Simulation summary

amorphous ternary oxide containing indium and gallium in a mole ratio of 3 to 1, O atom (bonded to 1 In and 2 Ga; 2.63 Å from the defect) at an O vacancy (charge +2; the missing O was bonded to 2 In and 1 Ga; nearest metals Ga at 2.3 Å, In at 2.5 Å, In at 2.5 Å, Ga at 2.6 Å and In at 2.9 Å) by DFT (r2SCAN) (remark: not checked against measurements; a learned potential made the glass; without the cell's charged background, about 0.2 eV higher per unit of positive charge; with the core hole its sign may differ) => initial-state O 1s binding-energy shift (relative to its element's mean in the defect-free film) 0.64 eV, initial-state O 1s binding-energy shift (relative to the same atom without the defect) 0.29 eV
gas-phase protolysis ScCp2Cl + HCOOH → Sc(HCOO)Cp2 + HCl by transition-state theory with Eckart tunneling on ωB97M-V//ωB97X-D3(BJ) (remark: this method missed its lab check on rates; overstated, as the saddle lies below the reactants) => log10 of the reaction probability per collision (100 °C, high-pressure limit) -2.8, log10 of the reaction probability per collision (200 °C, high-pressure limit) -3.5, log10 of the reaction probability per collision (300 °C, high-pressure limit) -4.0, log10 of the reaction probability per collision (400 °C, high-pressure limit) -4.2
Nb3 cluster adsorbed on clean AlN(10-10), without surface reaction by DFT-PBEsol (remark: the same calculation in r2SCAN+rVV10 missed its lab check; the flat form isn't level) => energy of the heaped or upright form less the flat-lying form 1.64 eV
thermal ALD cycle Co$_2$(CO)$_8$ → purge → SiH$_2$Cl$_2$ → purge for CoSi$_2$ on the Co/Si-terminated (110) surface of CoSi$_2$, doses: 10 Pa for 2 s then 100 Pa for 10 s, with 5 s purges by a mean-field microkinetic model on r²SCAN+rVV10//rev-vdW-DF2 (worse than guessing on published processes) (remark: this model missed its lab check; growth from the precursor alone may be false; the model has no sink for the precursor's carbon, so any that stays limits growth; some by-products' volatility is assumed; saturation is unsure, as dense layers rebuild the surface; unlimited, CVD-like growth from an endless supply of gas, with solid C favoured; the amount may depend on the film's assumed reach; the outcome rests on a by-product's vapour pressure, which is very unsure) => net Co growth per cycle (300 °C) 34 atoms/nm², net Si growth per cycle (300 °C) 69 atoms/nm²